Simulation summary

At the PET-MAD-S 1.6 (machine-learned potential) level, kesterite Cu₂HgSnSe₄ shows a minimum optical phonon frequency ω_min at the Γ point (imaginary modes negative) of 39.88 1/cm.